Calculated properties

Ga3BN2As2 (space group Cm), neutral gallium-site vacancy (site 3 of 3), relative to the pure elements, supercell of 32 atoms; r2SCAN+D3(BJ); defect formation enthalpy ΔH_f 1.09 eV
Ca3ZnAl3Sn2 (space group P31m), neutral zinc self-interstitial, relative to the pure elements, supercell of 27 atoms; PBEsol (remark: doubtful); defect formation enthalpy ΔH_f 1.36 eV
ordered Sn0.8Ge0.2S0.9Se0.1 (space group P1), neutral sulfur-site vacancy (site 9 of 9), relative to the pure elements, supercell of 40 atoms; LDA (remark: doubtful: it includes the strain energy of another functional's geometry); defect formation enthalpy ΔH_f 2.80 eV
Pd5Cu2Sb (space group C2/m), neutral Cu vacancy, 32-atom cell, from the pure elements; HSE06 (remark: doubtful: it includes the strain energy of another functional's geometry); defect formation enthalpy ΔH_f 1.25 eV
BaMg2LaCo (space group P4/mmm), neutral magnesium-site vacancy, relative to the pure elements, supercell of 30 atoms; r²SCAN; defect formation enthalpy ΔH_f 1.35 eV
YNbN2 (space group Pnma), neutral N vacancy (next to 2 Nb), 32-atom cell, from the pure elements; r²SCAN; defect formation enthalpy ΔH_f 3.36 eV
CaAuBi (space group R-3m), neutral Ca-on-Au antisite, 24-atom cell, from the pure elements; vdW-DF3-opt1 (remark: doubtful: it includes the strain energy of another functional's geometry); defect formation enthalpy ΔH_f 0.05 eV
TlCuMnSe2 (space group I-4m2), neutral manganese antisite on the copper site, relative to the pure elements, supercell of 25 atoms; r²SCAN (remark: not the ground state); defect formation enthalpy ΔH_f 0.16 eV
ordered Mg0.4Cd0.6S (space group R3m), neutral sulfur-site vacancy (site 4 of 5), relative to the pure elements, supercell of 30 atoms; PBEsol; defect formation enthalpy ΔH_f 3.03 eV
Ti4AlSiN2 (space group P-6m2), neutral N vacancy, 32-atom cell, from the pure elements; PBEsol; defect formation enthalpy ΔH_f 4.70 eV
W2TiMoTe8 (space group P-6m2), neutral tellurium-site vacancy (site 4 of 4), relative to the pure elements, supercell of 36 atoms; MACE-MPA-0 (machine-learned potential) (remark: doubtful: it includes the strain energy of another functional's geometry); defect formation enthalpy ΔH_f 0.75 eV
Y2Ni4ZnAs3 (space group P-4m2), neutral nickel self-interstitial, relative to the pure elements, supercell of 30 atoms; r2SCAN-L (remark: doubtful: it includes the strain energy of another functional's geometry); defect formation enthalpy ΔH_f 2.09 eV
YNi4Al (space group Cmmm), neutral yttrium-site vacancy, relative to the pure elements, supercell of 36 atoms; HSE06 (remark: doubtful: it includes the strain energy of another functional's geometry); defect formation enthalpy ΔH_f 4.87 eV
Ti3In (space group Pm-3n), neutral titanium antisite on the indium site, supercell of 32 atoms, under indium-rich conditions; r²SCAN; defect formation enthalpy ΔH_f 1.24 eV
Hf3Co8Cu (space group R3m), neutral cobalt-site vacancy (site 2 of 4), relative to the pure elements, supercell of 36 atoms; MACE-MPA-0 (machine-learned potential); defect formation enthalpy ΔH_f 1.94 eV
Hf3PTe3 (space group P2_1/m), neutral tellurium-site vacancy (3-fold site), relative to the pure elements, supercell of 28 atoms; PBEsol; defect formation enthalpy ΔH_f 2.88 eV
HfVS2Se2 (space group Cm), neutral hafnium self-interstitial, relative to the pure elements, supercell of 36 atoms; rVV10; defect formation enthalpy ΔH_f -2.62 eV
ordered Mg0.2Cd0.2Zn0.6O (space group Cm), neutral zinc-site vacancy (site 2 of 3), relative to the pure elements, supercell of 30 atoms; GAM; defect formation enthalpy ΔH_f 5.48 eV
Ba3Hf2MnO9 (space group P-3m1), neutral barium-site vacancy (site 2 of 2), relative to the pure elements, supercell of 30 atoms; PBEsol; defect formation enthalpy ΔH_f 8.48 eV
ordered WS0.5Se0.5Te (space group P3m1), neutral tungsten-site vacancy (next to 3 S and 3 Se), relative to the pure elements, supercell of 24 atoms; LDA (remark: doubtful: it includes the strain energy of another functional's geometry); defect formation enthalpy ΔH_f 5.04 eV
Sc4GeO8 (space group C2/m), neutral oxygen-site vacancy (next to 2 Ge and 1 Sc), relative to the pure elements, supercell of 26 atoms; MS1 (remark: doubtful: it includes the strain energy of another functional's geometry); defect formation enthalpy ΔH_f 4.42 eV
AgSnF6 (space group P-1), neutral fluorine-site vacancy (site 3 of 3), relative to the pure elements, supercell of 32 atoms; PBEsol; defect formation enthalpy ΔH_f 1.81 eV
CaLa2Zn (space group Immm), neutral calcium antisite on the lanthanum site, relative to the pure elements, supercell of 36 atoms; MACE-MPA-0 (machine-learned potential); defect formation enthalpy ΔH_f 0.34 eV
GeSi11 (space group P31m), neutral silicon-site vacancy (site 1 of 5), supercell of 36 atoms, under germanium-rich conditions; HSE06 (remark: doubtful: it includes the strain energy of another functional's geometry); defect formation enthalpy ΔH_f 4.29 eV
InGa2AlSb4 (space group Amm2), neutral Al-on-Ga antisite, 32-atom cell, from the pure elements; r²SCAN; defect formation enthalpy ΔH_f -0.10 eV
BaBiSe3 (space group P-1), neutral barium self-interstitial, relative to the pure elements, supercell of 30 atoms; HSE06 (remark: doubtful: it includes the strain energy of another functional's geometry); defect formation enthalpy ΔH_f -1.01 eV
Mg3Ga13 (space group Amm2), neutral gallium-site vacancy (site 1 of 7), supercell of 32 atoms, under magnesium-rich conditions; PBEsol (remark: doubtful); defect formation enthalpy ΔH_f 0.24 eV
ordered Cd0.125Zn0.875S0.75Te0.25 (space group P3m1), neutral sulfur-site vacancy (site 6 of 6), relative to the pure elements, supercell of 48 atoms; r²SCAN; defect formation enthalpy ΔH_f 4.01 eV
Mg4YCu2 (space group R-3m), neutral interstitial carbon atom, relative to the pure elements, supercell of 28 atoms; r2SCAN+SOC (remark: doubtful: it includes the strain energy of another functional's geometry); defect formation enthalpy ΔH_f 0.78 eV
Ag12GaSn3 (space group P4/mmm), neutral silver-site vacancy (site 1 of 5), relative to the pure elements, supercell of 32 atoms; r²SCAN; defect formation enthalpy ΔH_f 0.72 eV
IrSn4 (space group C2/m), neutral H interstitial, 30-atom cell, Ir-rich; r²SCAN; defect formation enthalpy ΔH_f 0.61 eV
Ba3RuCu2O9 (space group P-3m1), neutral interstitial hydrogen atom, relative to the pure elements, supercell of 30 atoms; PBEsol (remark: doubtful); defect formation enthalpy ΔH_f -1.06 eV